According to PBEsol, Hg1 S2 Zn1 (space group #156) (P3m1 ordering, 12% unlike pairs) has a formation energy of -0.46 eV per atom.